First-principles data

| Compound | Space group | Case | Method | Electron effective mass [electron masses] |
|---|---|---|---|---|
| ordered Sn0.5Si0.5C | P3m1, No. 156 | P3m1 order with 38% unlike pairs | DFT (PBE) | 0.38 |
| Al3SbAs2 | Imm2, No. 44 | - | revPBE | 0.10 |